According to r2SCAN, F1 Na1 O4 S1 Zn1 (C2/c) has a Na-site V_zz of -1.48 ×10²¹ V/m², an EFG asymmetry (Na) of 0.98, a Na quadrupolar coupling constant C_Q (absolute value) of 3.71 MHz, a highest Na NQR frequency of 2.13 MHz, a Zn-site V_zz of -6.26 ×10²¹ V/m² and an EFG asymmetry (Zn) of 0.41.

At the r²SCAN+rVV10 level, Sb2 Sn2 Te5 (P-3m1) shows a tin 5s occupation number per atom of 1.9, a centre of gravity of the occupied Sn 5s states with respect to the top of the valence band of -6.41 eV, a tin 5p occupation number per atom of 2.0, an antimony 5s occupation number per atom of 1.9, a centre of gravity of the occupied Sb 5s states with respect to the top of the valence band of -9.29 eV and an antimony 5p occupation number per atom of 2.8.

According to r2SCAN, Au2 La1 Rh1 (I4/mmm) has a ρλ along the worst axis of 27.2 ×10⁻¹⁶ Ω m².

According to r2SCAN, Zn2TeF8 (C2/m) has an energy above the convex hull of 130 meV per atom, a cohesive energy per atom of 3.41 eV per atom, a ρ_calc of 4.73 g/cm³ and a ΔE_f with SOC of -2.289 eV per atom.

According to r²SCAN+rVV10, La4 N2 Pt1 Te2 (C2/m) has an average Bader volume of La of 21.9 Å³, an average Bader volume of Pt of 30.7 Å³, an average Bader volume of N of 16.7 Å³ and an average Bader volume of Te of 43.4 Å³.

According to r2SCAN, the 99Ru Mössbauer effect in Al3 Pd1 Ru2 (Cmmm) has a Ru isomer shift relative to Ru metal of -0.46 mm/s, a Ru quadrupole interaction eQV_zz of -0.21 mm/s, a Ru-site V_zz of -2.65 ×10²¹ V/m² and an EFG asymmetry (Ru) of 0.07.

At the r2SCAN level, Al3 Ca2 Cr1 (P6_3/mmc) shows a ρλ along the worst axis of 218 ×10⁻¹⁶ Ω m².

At the r²SCAN+U level, Cs1 F6 K2 Ti1 (P2_1/c) shows an atomic volume of 19 Å³/atom.